DFT results

When a Zn atom (bonded to 3 O at 1.85 to 1.94 Å; 2.1 Å from the defect's centre; 1.5 Å into the amorphous In3GaZn2O8 from the interface) at an O vacancy (charge +2; 0.5 Å into the amorphous In3GaZn2O8 from the interface) in a stack of amorphous HfO2 on an amorphous In3GaZn2O8 substrate is calculated with HSE06 (remark: one small model of the interface; includes a wider rearrangement of the stack), the ground-state IAO charge of Zn is 1.49 e.